Simulation summary

* bare TiN (100) substrate, surface Ti atom (bonded to 5 N, and to Sn of the adsorbate; 0.1 Å below the adsorbate-free surface's top heavy atom) beside reacted Sn(NMe2)4 (split into C6H18N3Sn (on Ti) and C2H6N (on Ti)), adsorbate coverage of 0.86 per nm²: RPBE ΔSCF on r²SCAN+rVV10 geometries (remark: its lab check passed, but had no case like this; its calibration, in a metal, may not carry over; other products may be lower) titanium 2p3/2 electron binding energy below the Fermi level after calibration against a single experimental peak 454.69 eV
* pristine C54 TiSi2(001), surface Ti atom (bonded to 7 Si, and to Cl and Al of the adsorbate; level with the adsorbate-free surface's top heavy atom) beside intact adsorbed AlCl3, adsorbate coverage of 0.64 per nm²: PBEsol ΔSCF on r²SCAN+rVV10 geometries (remark: its lab check passed, but had no case like this; the thin slab distorts; the surface is metastable, as it has a lower form; its calibration, in a metal, may not carry over; at best metastable, as a reacted form is lower; a bond of the surface opens) titanium 2p3/2 electron binding energy below the Fermi level after calibration against a single experimental peak 453.95 eV